Simulation summary

compound & symmetry & theory & stiffness coefficient c$_{11}$ [GPa] & stiffness coefficient c$_{12}$ [GPa] & stiffness coefficient c$_{13}$ [GPa] & stiffness coefficient c$_{22}$ [GPa] & stiffness coefficient c$_{23}$ [GPa] & stiffness coefficient c$_{33}$ [GPa] \\
\hline
Ca$_2$Ti$_6$O$_{11}$N$_2$ & Cm & r²SCAN & 163 & 103 & 77.6 & 290 & 102 & 257 \\